{"formula": "the aqueous cleavage of the Si-N bond of SiH(NH2)2-NHSiH3 (a cluster model of hydrogen-rich nitride or polysilazane) by water (helped by H3PO4)", "case": "3 further explicit waters, etchant at 1 mol/L, associative path", "xc": "ωB97M-V/SMD//B3LYP-D4", "remark": "this method missed its lab check; no saddle was found, so a constrained structure stands in for it", "electronic energy of the eighth transition state relative to the separated reactants (Si-N breaks) [kJ/mol]": -81.7}